DFT results

Formula  Symmetry  System  Functional  Remark  Maximum PF/τ at 300 K [×10¹⁰ W/(m K² s)]  Maximum PF/τ at 600 K [×10¹⁰ W/(m K² s)]  Maximum PF/τ at 900 K [×10¹⁰ W/(m K² s)]
K2(HCO3)F·H2O  P21/m  holes  HSE06+SOC  The holes are so heavy that they may hop rather than move in bands, which the calculation assumes  9.3  7.0  5.2
cubic Tl2Pt2O7  Fd-3m, No. 227  positive charge carriers (holes)  r2SCAN+SOC  The undoped crystal's own electrons and holes change the coefficient by 10 μV/K or more up to 10¹⁹ per cm³ at 900 K, and the second set's often at heavier doping and lower temperature too. Those values hang on the gap, and on giving electrons and holes the same relaxation time. r2SCAN usually makes a gap too narrow. HSE06 gives these bands a gap of 1.70 eV  4.5  12  21
rhombohedral Cs4KLiGa2F12  R-3m, No. 166  conduction-band electrons  r2SCAN+SOC  -  2.9  8.1  14
monoclinic ScSbSe3  P2_1/m, No. 11  positive charge carriers (holes)  HSE06+SOC  -  3.5  8.6  14